Calculated properties

orthorhombic CaMgV4O10 (No. 38) / r²SCAN+D3(BJ) / maximum atom-resolved spin moment 0.784 Bohr magnetons